Crystal & Symmetry & System & Functional & Remark & Result \\
\hline
Ga3AlN4 & Pm & Al vacancy & r²SCAN with HSE06 band edges & - & emission bandwidth at room temperature for electron capture by a center of charge -2 0.46 eV \\
CuMg₂AlSe₄ & #121 & Mg-on-Al antisite (Mg_Al) & r²SCAN with HSE06 band edges & further charges may be stable & charge-state transition level (0/-) referenced to the VBM 0.63 eV; charge-state transition level (0/-) under the CBM 2.09 eV \\
GeSeS & #14 & H interstitial (Hᵢ) & r²SCAN+rVV10 with HSE06 band edges & further charges may be stable & charge-state transition level (+/-) referenced to the VBM 1.75 eV; charge-state transition level (+/-) under the CBM 0.86 eV \\
MgCdGe2P4 & I-4 & (110) surface, ending in P over CdGe, from the bulk band edges & HSE & - & conduction band minimum below the vacuum level 3.6 eV \\